DFT results

Crystal, Space group, Functional, Result
ScAsTe, "P4/nmm, no. 129", r2SCAN meta-GGA, density 6.12 g/cm³; cohesive energy 4.14 eV/atom; states at Fermi level 0.316 per eV per atom
CsPb26HSe26, "Fm-3m, no. 225", r2SCAN meta-GGA, density 7.86 g/cm³; energy above competing phases 29 meV/atom; cohesive energy 3.28 eV/atom